First-principles data

formula  symmetry  theory  formation energy from the elements [eV atom⁻¹]  experimental value
Rh₆TiV  #123  r2SCAN  -0.6  -
Y8PdTe4Se3  R-3m  r2SCAN+rVV10  -1.7  -
Br₆CsPa  #166  r2SCAN+rVV10  -1.7  -
Co₂NiZr₂  #15  r2SCAN  -0.2  -
Br₇GaRb₄  #5  r2SCAN+rVV10  -1.6  -
Ga₈PdZr₂  #123  r2SCAN  -0.5  -
AgGa₆In₁₂  #148  r2SCAN  0.1  -
C₁₀H₁₀ClN₃O₂S  #2  r2SCAN+rVV10  -0.1  -
C₁₉H₁₄FN₃O₃  #2  r2SCAN+rVV10  -0.1  -
Sc3Si5  Fdd2  r2SCAN  -0.6  Sc3Si5 (AlB2 type, P6/mmm): formation enthalpy = -569 kJ/mol (298 K)
Cl₅GaHf  #15  r2SCAN+rVV10  -1.7  -
MoTi₄V₂  #166  r2SCAN  0.0  -
La4SnSbN  Cmcm  r2SCAN+rVV10  -1.2  -
Pt₆YZr  #123  r2SCAN  -1.1  -
V3Fe  P4/mmm  r2SCAN  -0.1  -
Sr3Rh2PaO9  C2/m  r2SCAN  -2.5  -